Sn6GeSi5 [Pm]
functional: DFT-LDA
near-Fermi-level density of states (DOS, window half-width ≈ 0.4 eV): 0.067 states/eV per atom

Al2GaN2P [P3m1], (11-20)-oriented surface, t_film = 8.3 Å
functional: HSE06 hybrid DFT
electron affinity: 3.76 eV

Ta8Ti [I4/mmm], (100)-oriented surface, t_film = 14.7 Å
functional: HSE06 hybrid DFT
calculated band gap: 0.00 eV

ZnPd6Zr [P4/mmm], neutral oxygen interstitial, 32-atom simulation cell
functional: HSE06 hybrid DFT
near-Fermi-level density of states (DOS, window half-width ≈ 0.4 eV): 0.318 states/eV per atom

zeta-V4C3, (10-11)-oriented surface, t_film = 7.5 Å
functional: HSE06 hybrid DFT
remark: doubtful: it includes the strain energy of another functional's geometry
E_surf: 3.61 J m⁻²

InAuSc [P-62m]
functional: HSE06 hybrid DFT
remark: doubtful: it includes the strain energy of another functional's geometry
heat of formation: -0.74 eV/atom

Ga4In3AsSb6 [Cm]
functional: HSE06 hybrid DFT
calculated HOMO-LUMO energy gap ΔEHL: 0.024 eV

cubic magnesium germanide, zirconium replacing magnesium, 1 of 16 replaced
functional: r2SCAN meta-GGA
remark: doubtful
substitution energy: 0.71 eV

Al3Ga4P2As5 [R3m], silicon replacing gallium (site 3 of 4), 1 of 12 replaced
functional: DFT (PBEsol)
remark: doubtful: it relaxed to a cell whose proportions differ from the given one's by over 8%
calculated largest Eg near the Fermi energy: 0.851 eV
calculated HOMO-LUMO energy gap ΔEHL: 0.000 eV

NbAl2KO6 [C2/c], neutral vacant niobium site, 40-atom simulation cell
functional: vdW-DF2
net spin magnetisation per cell: 5 μB
maximum spin magnetic moment on a single atom: 1.008 μB

Fe5V4Nb [P4/mmm], (110)-oriented surface, t_film = 5.9 Å
functional: WC
remark: doubtful: it includes the strain energy of another functional's geometry
E_surf: 2.93 J m⁻²

Zn4S3Te [Amm2], bismuth replacing tellurium, 1 of 4 replaced
functional: DFT (PBEsol)
remark: doubtful
net spin magnetisation per cell: 0.259 μB
maximum spin magnetic moment on a single atom: 0.049 μB

CaC6 [P6_3/mmc]
functional: DFT (PBEsol)
near-Fermi-level density of states (DOS, window half-width ≈ 0.4 eV): 0.198 states/eV per atom

Pt3SrSi2 [P6_3/mmc]
functional: r²SCAN+SOC
calculated band gap: 0.00 eV

CaTi2O4-type magnesium chromite, neutral vacant oxygen site (next to 3 Cr and 2 Mg), 42-atom cell, μi = μi(pure element)
functional: MS-B86bl
remark: not the ground state; doubtful: it includes the strain energy of another functional's geometry
defect formation enthalpy ΔHf: 4.90 eV

Al2Au3NiZr2 [P3m1]
functional: DFT-LDA
remark: doubtful: it includes the strain energy of another functional's geometry
heat of formation: -0.63 eV/atom

Ni5B3 [Fmmm], gold replacing nickel (4-fold site), 1 of 20 replaced
functional: DFT-LDA
near-Fermi-level density of states (DOS, window half-width ≈ 0.4 eV): 0.520 states/eV per atom

ThNa2F6 [P-31m], (11-20)-oriented surface, t_film = 5.6 Å
functional: r²SCAN+D3(BJ)-ATM+SOC
electron affinity: 1.59 eV

AlCo3Ti2 [Cmmm], molybdenum replacing titanium, 1 of 8 replaced
functional: DFT (PBEsol)
substitution energy: 1.57 eV

AlAu2Hf [P6_3/mmc]
functional: HISS
near-Fermi-level density of states (DOS, window half-width ≈ 0.2 eV): 0.329 states/eV per atom

InNi2Mg [P6_3/mmc], (10-10)-oriented surface, t_film = 3.7 Å
functional: HSEsol
remark: doubtful: it includes the strain energy of another functional's geometry
E_surf: 1.77 J m⁻²

Cu6La2Sr, thin film exposing the (10-10) face, approximately 13 Å in thickness, {11-20}-oriented in the parent hexagonal frame, silver in place of the outermost copper
functional: r2SCAN meta-GGA
near-Fermi-level density of states (DOS, window half-width ≈ 0.2 eV): 0.692 states/eV per atom

MgRb2CsBr5 [Immm], barium replacing rubidium, 1 of 8 replaced
functional: r²SCAN+D3(BJ)
calculated largest Eg near the Fermi energy: 4.376 eV
calculated HOMO-LUMO energy gap ΔEHL: 0.000 eV

Zr2Ti2CrN5 [I4/mmm], (110) surface, 6.6 Å film
functional: r²SCAN+rVV10
magnetic moment: 0.32 μ_B/atom